{"compound": "hafnon (HfSiO4)", "system": "pair made of a substitutional N impurity at the O site and a substitutional Ti impurity at the Hf site, charge 0, spin 1/2, about Cs symmetry, nucleus: Ti with 7 O at 2.01 to 2.27 Å and 1 N at 2.06 Å, part of the defect, 2.06 Å from the atom with the most spin", "method": "HSE", "remark": "not checked against measurements", "quadrupole coupling constant eQV_zz/h for titanium-47 [MHz]": 35.5, "asymmetry parameter of the electric-field-gradient (EFG) tensor": 0.71}
{"compound": "wurtzite AlN", "system": "pair made of a substitutional Si impurity at the Al site and a substitutional Ti impurity at the Al site, charge -1, spin 3/2, about C1 symmetry, nucleus: Ti with 4 N at 2.07 to 2.24 Å, part of the defect and with the most spin", "method": "PBEsol on HSE06 geometries", "remark": "not checked against measurements", "quadrupole coupling constant eQV_zz/h for titanium-47 [MHz]": 23.6}
{"compound": "rutile TiO2", "space_group": "#136", "system": "substitutional Co impurity at the Ti site, charge +1, spin 1, about C1 symmetry, nucleus: Ti with 6 O at 1.82 to 2.17 Å, 2.17 Å from the atom with the most spin", "method": "PBEsol on HSE06 geometries", "remark": "not checked against measurements; this charge is never the stable one; the sign means little, as η is near 1", "quadrupole coupling constant eQV_zz/h for titanium-47 [MHz]": 23.6}
{"compound": "rock-salt MgO", "system": "pair made of a substitutional F impurity at the O site and a substitutional Ti impurity at the Mg site, charge 0, spin 3/2, about Cs symmetry, nucleus: Ti with 5 O at 2.22 to 2.23 Å and 1 F at 2.28 Å, part of the defect and with the most spin", "method": "HSE", "remark": "not checked against measurements", "quadrupole coupling constant eQV_zz/h for titanium-47 [MHz]": 32.6, "asymmetry parameter of the electric-field-gradient (EFG) tensor": 0.46}